With DD-PBE0 on HSE06 geometries, we obtain for B incorporated on the Al sublattice paired with B incorporated on the Al sublattice (B_Al–B_Al) in aluminum nitride (charge -1, spin 1/2, about C1 symmetry, nucleus: Al with 4 N at 1.88 to 1.93 Å, 2.47 Å from the atom with the most spin) (remark: this charge is never the stable one; the isotropic part lacks core polarization) an a_iso(²⁷Al) of -10.1 MHz and a b(²⁷Al) = (A∥ − A_iso)/2 of 5.87 MHz.
Calculations on C incorporated on the O sublattice paired with Ga incorporated on the Al sublattice (C_O–Ga_Al) in sapphire (aluminium oxide) (charge +1, spin 1/2, about C1 symmetry, nucleus: Al with 5 O at 1.87 to 2.01 Å and 1 C at 1.94 Å, 1.94 Å from the atom with the most spin) with DFT-HSE06 (remark: this charge is never the stable one; the isotropic part lacks core polarization) yield an a_iso(²⁷Al) of -32.2 MHz and a b(²⁷Al) = (A∥ − A_iso)/2 of 0.84 MHz.